First-principles data

Task: estimate the r²SCAN result for orthorhombic scandium hafnium oxide (Sc2HfO5) (Cmcm, orthorhombic) (remark: doubtful).
Answer: mean electron effective mass 3.14 m_e

Q: What does PBEsol give for trigonal SrBiAsO6 (P312, trigonal) (biaxial ε∥ = +1.2%, (0001) plane)?
A: The volume is 14 Å³/atom.